{"formula": "Co2Bi2O5", "sg": "Pca21, orthorhombic", "xc": "r2SCAN+U+rVV10", "ΔEf [eV atom⁻¹]": -1.3}
{"formula": "ZnRhYSi", "sg": "Cmcm, orthorhombic", "case": "compare: mixture", "xc": "BEEF-vdW against the same mixture relaxed again", "reaction energy for formation from competing phases with the BEEF-vdW functional [meV per atom]": 20}
{"formula": "KAu2As", "sg": "I-42d", "xc": "HSE06", "calculated minimum direct energy gap [eV]": 1.09}
{"formula": "Co2MnO6H", "sg": "Cm, monoclinic", "xc": "r²SCAN", "incompressibility [GPa]": 190}